Simulation summary

According to r2SCAN+rVV10, the (112̄0) surface of Zn₅Te₄Se (space group P3m1) has an ionization potential of 5.5 eV.

According to r2SCAN+rVV10, the (510) surface of Al₃MgSiP₅ (space group C222₁) has an ionization potential of 5.6 eV.

According to r2SCAN+rVV10, the (110) surface of VTcTe (space group F-43m) has an ionization potential of 4.1 eV.

At the r2SCAN+rVV10 level, the (001) surface of NbTlSe₃ (space group P2₁2₁2₁) shows an ionization potential of 5.3 eV.

According to r²SCAN, the (010) surface of HfTaO3N (space group Amm2) has an ionization potential of 7.3 eV.

At the r²SCAN level, the (101) surface of V₄PbO₁₂ (space group Pbcn) shows an ionization potential of 8.9 eV.

According to r²SCAN, the (100) surface of cristobalite-type BPO4 (space group I-4) has an ionization potential of 9.2 eV.

According to r²SCAN, the (100) surface of Ge₃As₄ (space group Pnma) has an ionization potential of 5.2 eV.

According to r2SCAN+rVV10, the (0001) surface of KCu3S2 (space group P-3m1) has an ionization potential of 3.3 eV.

At the r2SCAN+U level, the (110) surface of trirutile-type Ta₂NiO₆ shows an ionization potential of 7.4 eV.

At the r²SCAN level, the (001) surface of Ti₂Tl₂O₅ (space group C2/m) shows an ionization potential of 5.4 eV.